formula	case	functional	remark	result
SiF3/Ir(111)	-	rev-vdW-DF2	-	Bader charge on the adsorbate (net) 0.31 e; ΔΦ_ads at an area of 1.03 nm² per adsorbate 0.62 eV; highest harmonic wavenumber of the adsorbate 869 cm-1
SiCl4/Si(111)-(2×2) adatom/rest-atom reconstruction (bare)	coverage 0.65 per nm², intact	r²SCAN+rVV10	at best metastable, as a reacted form is lower in r2SCAN+rVV10	Bader charge on the adsorbate (net, positive for electron loss) -0.07 e; vacuum energy level shift on adsorption -0.05 eV